Compound  Space group  Theory  ΔE_f [eV/atom]
monoclinic Bi3Te2Se2  C2/m  r2SCAN+rVV10  -0.3
orthorhombic Au2InGe  Pmmn  DFT-r2SCAN  -0.1